When In5Ga2P3As4 in R3m is calculated with PET-OMAD-S (machine-learned potential), the formation energy is -0.21 eV/atom.
When B2CTe in I-42d (at 5 GPa) is calculated with DFT (LDA), the computed band gap is 0.16 eV.